{"compound": "Hf2AlN MAX phase", "system": "dilute F impurity", "method": "DFT (r2SCAN)", "N-site substitutional solution enthalpy of F [eV]": -1.66, "enthalpy of solution of F substituting for N at the solubility limit [eV]": 3.31, "relaxation volume of F on the N site [Å³]": 1.8}
{"compound": "Hf4Zr3N8", "space_group": "C2/m", "system": "dilute F impurity", "method": "DFT (r2SCAN)", "N-site substitutional solution enthalpy of F [eV]": -2.15, "enthalpy of solution of F substituting for N at the solubility limit [eV]": 2.46, "relaxation volume of F on the N site [Å³]": 3.3}